Computed values

- amorphous SiO2 with 4.1 OH per nm², reaction O-H* + Ru(dmbd)(CO)3 → O-Ru(CO)3(dmbd·H)* (Ru(dmbd)(CO)3 = tricarbonyl(2,3-dimethylbutadiene)ruthenium) at a full inhibitor layer of bis(dimethylamino)dimethylsilane (bound by SiMe2(NMe2)2 + H* → SiC4H12N* + C2H7N; 2.1 per nm²), less one molecule per cell,, 1.45 nm² cell: r2SCAN+rVV10 (remark: one patch of a glass that a learned potential made; the reference layer relaxed to a lower form; the slab has a lower form) length of the reacting H–C bond in the transition-state structure 1.41 angstrom, length of the reacting Ru–O bond in the transition-state structure 2.20 angstrom, length of the reacting O–H bond in the transition-state structure 1.25 angstrom, length of the reacting Ru–C bond in the transition-state structure 2.28 angstrom